First-principles data

Formula; Symmetry; Method; E_form [eV per atom]
monoclinic Y4Sc3GaC4O4; Pm, no. 6; DFT-r2SCAN; -1.93